First-principles data

Task: estimate the HSE06 ΔSCF on r2SCAN+rVV10 geometries result for a C atom (bonded to 3 H and Al; one of 2 alike) of intact adsorbed AlMe2Cl on dehydrated amorphous SiO<sub>2</sub> with strained, exposed Si sites and 1.4 free OH/nm² (adsorbate coverage of 0.69 per nm²) (remark: not checked against measurements; one small patch, and a learned potential made the glass; the surface is metastable, as it has a lower form; at best metastable, as a reacted form is lower).
Answer: C 1s CLS (reference: C bonded to 3 H and Al in AlMe2Cl gas) -0.49 eV

Task: estimate the PBEsol ΔSCF on r2SCAN+rVV10 geometries result for a C atom (in C4F4; bonded to C and F, and to 3 Mo of the surface) of reacted hexafluorobutadiene (split into C4F4 (on Mo) and 2 × F (on Mo)) on adsorbate-free Mo(110) (adsorbate coverage of 0.89 per nm²) (remark: not checked against measurements; other products may be lower).
Answer: C 1s core-level shift relative to C bonded to 2 F and one C in gas-phase C<sub>4</sub>F<sub>6</sub> after adding the work function of the adsorbate-free surface -5.76 eV